Simulation summary

Within transition-state theory on HSE06-D3(BJ)//r2SCAN+rVV10 with a ωB97M-V cluster correction, the reaction N-H* + Ta(OEt)5 → N-Ta(OEt)4* + EtOH (first ligand exchange) on β-phase Si₃N₄(0001) at coverages of 6.0 NH₂ nm⁻² and 6.0 NH nm⁻² (1.50 nm² cell) (remark: r2SCAN+rVV10 missed its lab check on barriers; the products lie above the transition state) is found to have a base-10 log of the elementary-step rate constant, in s⁻¹, from the adsorbed initial state at 100 °C of 1.4, a base-10 log of the elementary-step rate constant, in s⁻¹, from the adsorbed initial state at 200 °C of 3.8, a base-10 log of the elementary-step rate constant, in s⁻¹, from the adsorbed initial state at 300 °C of 5.4 and a base-10 log of the elementary-step rate constant, in s⁻¹, from the adsorbed initial state at 400 °C of 6.5.